First-principles data

| formula | case | functional | remark | q(E_F = E_VBM), Ge [e] | stable charge state at the Ge CBM [e] |
|---|---|---|---|---|---|
| interstitial hydrogen near the interface between GeO2 and Ge(001) | 0.1 Å into the Ge from interface 2, bonded to 1 O at charge +1, bonded to 1 O at charge -1 | TASK | one site in one model; shallow levels aren't counted; the H stays a proton, with its electrons on the stack's own atoms | 1 | -1 |
| near-interface Ge vacancy in HfO2/Ge(001) | 0.5 Å into the Ge from interface 1, the upper (001) face of Ge against HfO2, at a site bonded to 2 Ge + 2 O | HISS | one site in one model; shallow levels aren't counted; includes a wider rearrangement of the stack | 0.00 | -1 |